Calculations on SnGeTe₂ [P4/mmm] with hybrid DFT (HSE06) yield a calculated band gap of 0.00 eV.
Calculations on a neutral molybdenum vacancy defect (Vac_Mo) in W₂MoCrN₄ [P3̄m1] (32-atom cell) with DFT (PBEsol) (remark: doubtful) yield a density of states within about 0.4 eV of the Fermi level of 0.484 states/eV per atom.